First-principles data

Ar in the symmetric tilt Σ3(111)/[1-10] GB of fcc Cu, one impurity atom per 0.66 nm² / r²SCAN (remark: only its sign was checked against measurements) / Rice-Wang change in work of separation per solute atom, solute at its most stable site on either fracture surface (negative if embrittling): -6.08 eV / change in work of separation per unit area (solute at its most stable site on either fracture surface): -1.47 J m⁻²
Ta segregant at the coincidence interface between Ir(111) and β-Si3N4(0001), 1.60 nm² of interface per solute atom, surface cell ratio 25:3, relative rotation 30°, residual Si3N4 strain 3.2% / 3.2% / GGA-PBEsol (remark: the same calculation in r2SCAN missed its lab check; an idealized interface, with no sites tried inside the Si3N4; the fracture surfaces are metastable; includes a transfer of charge that parted faces wouldn't have) / free-surface minus interface segregation energy per solute atom (Rice-Wang, negative = embrittling), with the solute on the Si3N4 fracture surface: 3.22 eV
Ru on the Si site at the (101) twin boundary in MnP-type NiSi, one impurity atom per 1.01 nm² / GGA-PBEsol (remark: not checked against measurements; may depend strongly on the coverage; the fracture surfaces are metastable) / Rice-Wang change in work of separation per solute atom, solute at its most stable site on either fracture surface (negative if embrittling): -0.94 eV
Ru substituting for Si at the coincidence interface of C54 TiSi2(001) with Ru(0001), one solute atom per 0.79 nm², matched at 1:3 surface cells, rotated by 29.9°, Ru strained by 2% and 1.4%, with a the shortest axis and c the longest / r²SCAN (remark: this method missed its lab check; an idealized interface, with no sites tried inside the Ru; the conductor would break within itself first) / effect of solute on work of separation, per solute atom, Rice-Wang (positive = cohesion-enhancing, negative = embrittling), Ru-side fracture surface carrying the solute: 1.48 eV / W_sep(segregated) − W_sep(clean), solute on the Ru free surface: 0.30 J m⁻²
Al replacing Si at the coincidence interface between tetragonal MoSi2 (110) and body-centred cubic Ta (110), one solute per 1.06 nm² of interface, lattice-matched at 3:7 surface cells with a 24.7° twist, mismatch strain of 1.4% and -3.1% taken up by Ta / r²SCAN (remark: this method missed its lab check; an idealized interface, with no sites tried inside the Ta; the conductor would break within itself first) / free-surface minus interface segregation energy per solute atom (Rice-Wang, negative = embrittling), with the solute on the MoSi2 fracture surface: -0.43 eV / solute effect on work of separation, ΔW_sep per unit area, solute on the MoSi2 cleavage surface: -0.06 J m⁻²
O at the coincidence interface of Ir(111) with N-terminated TiN(111), one solute atom per 1.02 nm², matched at 16:13 surface cells, rotated by 13.9°, TiN strained by 0.8% and 0.8% / r²SCAN (remark: this method missed its lab check; an idealized interface, with no sites tried inside the TiN) / effect of solute on work of separation, per solute atom, Rice-Wang (positive = cohesion-enhancing, negative = embrittling), Ir-side fracture surface carrying the solute: -2.02 eV / W_sep(segregated) − W_sep(clean), solute on the Ir free surface: -0.32 J m⁻²
interstitial F at the coincidence interface of B20 CoSi(001) with TiN(001), 0.77 nm² of interface per solute atom, surface cell ratio 4:9, relative rotation 0°, residual TiN strain -2.4% / -2.4% / GGA-PBEsol (remark: the same calculation in r2SCAN missed its lab check; an idealized interface, with no sites tried inside the TiN; the interface was relaxed in a higher electronic state) / free-surface minus interface segregation energy per solute atom (Rice-Wang, negative = embrittling), with the solute on the TiN fracture surface: -2.37 eV
Ti substituting for Al at the coincidence interface of Al3Sc(111) with Ti(0001), one solute per 0.87 nm² of interface, lattice-matched at 1:4 surface cells with a 0° twist, mismatch strain of -1.6% and -1.6% taken up by Ti / GGA-PBEsol (remark: the same calculation in r2SCAN missed its lab check; an idealized interface, with no sites tried inside the Ti; the conductor would break within itself first) / free-surface minus interface segregation energy per solute atom (Rice-Wang, negative = embrittling), with the solute on the Al3Sc fracture surface: 0.05 eV
As segregant at the coincidence interface between Cu(111) and β-Si3N4(0001), 0.50 nm² of interface per solute atom, surface cell ratio 9:1, relative rotation 0°, residual Si3N4 strain -0.3% / -0.3% / r²SCAN (remark: this method missed its lab check; an idealized interface, with no sites tried inside the Si3N4; the conductor would break within itself first; the fracture surfaces are metastable) / effect of solute on work of separation, per solute atom, Rice-Wang (positive = cohesion-enhancing, negative = embrittling), Cu-side fracture surface carrying the solute: -1.11 eV / W_sep(segregated) − W_sep(clean), solute on the Cu free surface: -0.36 J m⁻²
Co_Si substitution at the coincidence-site-lattice interface between tetragonal MoSi2(110) and β-Si3N4(0001), 0.53 nm² of interface per solute atom, surface cell ratio 3:1, relative rotation 29.9°, residual Si3N4 strain 3.1% / 2.8% / RPBE (remark: the same calculation in r2SCAN missed its lab check; an idealized interface, with no sites tried inside the Si3N4; the fracture surfaces are metastable; includes a transfer of charge that parted faces wouldn't have) / free-surface minus interface segregation energy per solute atom (Rice-Wang, negative = embrittling), with the solute on the Si3N4 fracture surface: 1.17 eV
interfacial Co at coincident Rh(111)/Ti(0001), one solute per 1.00 nm² of interface, lattice-matched at 16:13 surface cells with a 13.9° twist, mismatch strain of 1.6% and 1.6% taken up by Ti / RPBE (remark: the same calculation in r2SCAN missed its lab check; an idealized interface, with no sites tried inside the Ti; a lower structure may exist; the conductor would break within itself first) / effect of solute on work of separation, per solute atom, Rice-Wang (positive = cohesion-enhancing, negative = embrittling), Ti-side fracture surface carrying the solute: -0.20 eV
Mo at the Ru(0001)/TiN(001) coincidence interface, 1.01 nm² of interface per solute atom, surface cell ratio 16:11, relative rotation 4.3°, residual TiN strain 3.1% / -0.2% / GGA-PBEsol (remark: the same calculation in r2SCAN missed its lab check; an idealized interface, with no sites tried inside the TiN) / free-surface minus interface segregation energy per solute atom (Rice-Wang, negative = embrittling), with the solute on the TiN fracture surface: 4.72 eV
silicon at the Σ9 (221)[1-10] symmetric tilt grain boundary in bcc tungsten, one impurity atom per 0.90 nm² / GGA-PBEsol (remark: only its sign in r2SCAN was checked against measurements) / Rice-Wang strengthening energy per solute atom (positive = strengthening, negative = embrittling), solute left at its as-cleaved site: 0.40 eV
sulfur substituting for silicon at the coincidence interface of B20-structure CoSi(001) with body-centered cubic tantalum (110), one solute per 1.15 nm² of interface, lattice-matched at 6:15 surface cells with a 1° twist, mismatch strain of 2.7% and -3.2% taken up by Ta / r²SCAN (remark: this method missed its lab check; an idealized interface, with no sites tried inside the Ta; r2SCAN probably overstates its magnetism; the host has moments that may be an artifact; the interface was relaxed in a higher electronic state; the conductor would break within itself first) / free-surface minus interface segregation energy per solute atom (Rice-Wang, negative = embrittling), with the solute on the CoSi fracture surface: -0.73 eV / solute effect on work of separation, ΔW_sep per unit area, solute on the CoSi cleavage surface: -0.10 J m⁻²
interfacial F in the Cu(111)/N-TaN(0001) coincidence interface (N-terminated TaN, WC structure type), 0.66 nm² of interface per solute atom, surface cell ratio 4:3, relative rotation 30°, residual TaN strain -0.6% / -0.6% / GGA-PBEsol (remark: the same calculation in r2SCAN missed its lab check; an idealized interface, with no sites tried inside the TaN; the fracture surfaces are metastable) / free-surface minus interface segregation energy per solute atom (Rice-Wang, negative = embrittling), with the solute on the TaN fracture surface: -4.39 eV
interstitial N at the metastable form of the coincidence interface of Si-terminated NiSi2(111) with N-terminated TiN(111), 0.88 nm² of interface per solute atom, surface cell ratio 7:12, relative rotation 10.9°, residual TiN strain -2.8% / -2.8% / RPBE (remark: the same calculation in r2SCAN missed its lab check; an idealized interface, with no sites tried inside the TiN; the clean interface may be only metastable; the fracture surfaces are metastable; the conductor would break within itself first) / free-surface minus interface segregation energy per solute atom (Rice-Wang, negative = embrittling), with the solute on the NiSi2 fracture surface: -0.43 eV
In at the coincidence interface between Cu(111) and bilayer graphene, one solute atom per 0.66 nm², matched at 12:13 surface cells, rotated by 16.1°, graphene strained by -1.5% and -1.5% / RPBE+D4 (remark: the same calculation in r2SCAN missed its lab check; an idealized interface, with no sites tried inside the graphene; its dispersion energy is unsure; its electronic state is unsure) / effect of solute on work of separation, per solute atom, Rice-Wang (positive = cohesion-enhancing, negative = embrittling), Cu-side fracture surface carrying the solute: -0.30 eV
Au at the coincidence interface of Cu(111) with Ta-terminated trigonal Ta2N(0001), one solute atom per 0.72 nm², matched at 13:9 surface cells, rotated by 13.9°, Ta2N strained by -1.2% and -1.2% / RPBE (remark: the same calculation in r2SCAN missed its lab check; an idealized interface, with no sites tried inside the Ta2N; the conductor would break within itself first) / effect of solute on work of separation, per solute atom, Rice-Wang (positive = cohesion-enhancing, negative = embrittling), Cu-side fracture surface carrying the solute: -0.30 eV
Zr at the bcc Mo Σ11 (113)[1-10] symmetric tilt boundary, one impurity atom per 0.99 nm² / GGA-PBEsol (remark: only its sign in r2SCAN was checked against measurements) / Rice-Wang change in work of separation per solute atom, solute at its most stable site on either fracture surface (negative if embrittling): 0.46 eV
Ti substituting for Si at the coincidence interface of Si-terminated CoSi2(111) with N-terminated WC-type TaN(0001), one solute atom per 0.86 nm², matched at 7:12 surface cells, rotated by 10.9°, TaN strained by -2.2% and -2.2% / GGA-PBEsol (remark: the same calculation in r2SCAN missed its lab check; an idealized interface, with no sites tried inside the TaN; a lower structure may exist; the clean interface may be only metastable; the conductor would break within itself first; the fracture surfaces are metastable) / free-surface minus interface segregation energy per solute atom (Rice-Wang, negative = embrittling), with the solute on the CoSi2 fracture surface: 1.84 eV
interfacial S at coincident Ru(0001)/TaN(0001) (WC type, N-terminated), 1.01 nm² of interface per solute atom, surface cell ratio 16:13, relative rotation 13.9°, residual TaN strain 2.2% / 2.2% / GGA-PBEsol (remark: the same calculation in r2SCAN missed its lab check; an idealized interface, with no sites tried inside the TaN; the fracture surfaces are metastable) / effect of solute on work of separation, per solute atom, Rice-Wang (positive = cohesion-enhancing, negative = embrittling), Ru-side fracture surface carrying the solute: -2.65 eV
Mo segregated at the Σ7 (321)[-111] symmetric tilt grain boundary in fcc Ir, one impurity atom per 0.83 nm² / RPBE (remark: only its sign in r2SCAN was checked against measurements) / Rice-Wang change in work of separation per solute atom, solute at its most stable site on either fracture surface (negative if embrittling): -0.23 eV
S at the [0001] Σ13 (31-40) symmetric tilt grain boundary in hcp Ru, one impurity atom per 0.83 nm² / r²SCAN (remark: only its sign was checked against measurements; the host has moments that may be an artifact) / Rice-Wang change in work of separation per solute atom, solute at its most stable site on either fracture surface (negative if embrittling): -2.87 eV / change in work of separation per unit area (solute at its most stable site on either fracture surface): -0.55 J m⁻²
interfacial Ag replacing Cu in the CSL-matched θ-CuAl2/TiN (001)/(001) interface with Al-terminated θ-CuAl2, 0.72 nm² of interface per solute atom, surface cell ratio 1:4, relative rotation 0°, residual TiN strain 0.3% / 0.3% / GGA-PBEsol (remark: the same calculation in r2SCAN missed its lab check; an idealized interface, with no sites tried inside the TiN) / free-surface minus interface segregation energy per solute atom (Rice-Wang, negative = embrittling), with the solute on the TiN fracture surface: 2.41 eV
W at the coincidence interface between Mo(110) and bilayer graphene, one solute atom per 1.12 nm², matched at 16:22 surface cells, rotated by 6.2°, graphene strained by -0.1% and -2.6% / r2SCAN+rVV10 (remark: the same calculation in r2SCAN missed its lab check; an idealized interface, with no sites tried inside the graphene) / effect of solute on work of separation, per solute atom, Rice-Wang (positive = cohesion-enhancing, negative = embrittling), Mo-side fracture surface carrying the solute: 0.01 eV / W_sep(segregated) − W_sep(clean), solute on the Mo free surface: 0.00 J m⁻²
Ta_Al substitutional defect at the coincidence-site interface of RuAl(110) and TiN(111) with Ti termination of TiN, 1.64 nm² of interface per solute atom, surface cell ratio 13:21, relative rotation 11.3°, residual TiN strain 1.7% / -1.2% / GGA-PBEsol (remark: the same calculation in r2SCAN missed its lab check; an idealized interface, with no sites tried inside the TiN; the conductor would break within itself first) / free-surface minus interface segregation energy per solute atom (Rice-Wang, negative = embrittling), with the solute on the RuAl fracture surface: -0.10 eV
interfacial Sn in the Ir(111)/Ta-TaN(0001) coincidence interface (Ta-terminated TaN, WC structure type), 1.02 nm² of interface per solute atom, surface cell ratio 16:13, relative rotation 13.9°, residual TaN strain 2.7% / 2.7% / GGA-PBEsol (remark: the same calculation in r2SCAN missed its lab check; an idealized interface, with no sites tried inside the TaN; the conductor would break within itself first) / free-surface minus interface segregation energy per solute atom (Rice-Wang, negative = embrittling), with the solute on the TaN fracture surface: -1.37 eV
Ti occupying Ni sites at the coincidence-lattice interface of NiAl(110) against Ta-terminated TaN(0001) (WC structure), 1.51 nm² of interface per solute atom, surface cell ratio 13:20, relative rotation 16.1°, residual TaN strain 1.5% / -0.6% / r²SCAN (remark: this method missed its lab check; an idealized interface, with no sites tried inside the TaN; the host has moments that may be an artifact; the conductor would break within itself first) / free-surface minus interface segregation energy per solute atom (Rice-Wang, negative = embrittling), with the solute on the NiAl fracture surface: 0.12 eV / solute effect on work of separation, ΔW_sep per unit area, solute on the NiAl cleavage surface: 0.01 J m⁻²
Cu substituting for Mo at the coincidence interface of tetragonal MoSi2(110) with Ta-terminated WC-type TaN(0001), one solute atom per 0.71 nm², matched at 4:9 surface cells, rotated by 0.1°, TaN strained by 2.8% and 2.5% / GGA-PBEsol (remark: the same calculation in r2SCAN missed its lab check; an idealized interface, with no sites tried inside the TaN; the conductor would break within itself first) / free-surface minus interface segregation energy per solute atom (Rice-Wang, negative = embrittling), with the solute on the MoSi2 fracture surface: -0.60 eV
Ge segregant at the O-terminated Cu(111)/SiO2(0001) coincidence interface (SiO2 as α-quartz), 0.66 nm² of interface per solute atom, surface cell ratio 4:1, relative rotation 0°, residual SiO2 strain 2.8% / 2.8% / GGA-PBEsol (remark: the same calculation in r2SCAN missed its lab check; an idealized interface, with no sites tried inside the SiO2; the conductor would break within itself first; the bare oxygen-rich face may have a lower form) / effect of solute on work of separation, per solute atom, Rice-Wang (positive = cohesion-enhancing, negative = embrittling), Cu-side fracture surface carrying the solute: -0.65 eV
C54 TiSi2(001)/3C-SiC(111) (Si-terminated) coincidence interface with Ru at a substitutional Si site, one solute atom per 0.59 nm², matched at 3:7 surface cells, rotated by 10.7°, SiC strained by 1.6% and 1%, with a the shortest axis and c the longest / RPBE (remark: the same calculation in r2SCAN missed its lab check; an idealized interface, with no sites tried inside the SiC; may depend strongly on the coverage; includes a transfer of charge that parted faces wouldn't have) / free-surface minus interface segregation energy per solute atom (Rice-Wang, negative = embrittling), with the solute on the SiC fracture surface: 2.42 eV
Au at the coincidence interface of Mo(110) with bcc Ta(110), one solute atom per 0.63 nm², matched at 9:8 surface cells, rotated by 19.5°, Ta strained by 1.1% and 1.1% / r²SCAN (remark: this method missed its lab check; an idealized interface, with no sites tried inside the Ta; an atom of the conductor has entered the other material) / effect of solute on work of separation, per solute atom, Rice-Wang (positive = cohesion-enhancing, negative = embrittling), Mo-side fracture surface carrying the solute: -1.83 eV / W_sep(segregated) − W_sep(clean), solute on the Mo free surface: -0.46 J m⁻²